DFT results

surface step MoO2I2* + Si* → MoO2I* + SiI* on the (321) face of molybdenum | harmonic transition-state theory on RPBE//rev-vdW-DF2 (remark: no saddle, and the path may rise further) | log10 of the forward rate constant in site⁻¹ s⁻¹ at 200 °C and unit coverages: -4.9 | log10 of the forward rate constant in site⁻¹ s⁻¹ at 300 °C and unit coverages: -1.7 | log10 of the forward rate constant in site⁻¹ s⁻¹ at 400 °C and unit coverages: 0.6
ligand-dissociation step Ru(CH3C(CH)CHC(CH2)CH3)* ⟶ Ru* + CH3C(CH)CHC(CH2)CH3* at the Ru(10-15) surface | harmonic transition-state theory on rev-vdW-DF2 (remark: this method missed its lab check on barriers; the barrier may be far too high, as the path may not begin at the reactant's lowest pose) | decadic logarithm of the forward rate coefficient in s⁻¹ at 200 °C: -1.4 | decadic logarithm of the forward rate coefficient in s⁻¹ at 300 °C: 1.2 | decadic logarithm of the forward rate coefficient in s⁻¹ at 400 °C: 3.1 | common logarithm of the rate constant of the back reaction in s⁻¹ per site, at 300 °C and unit coverages: 5.0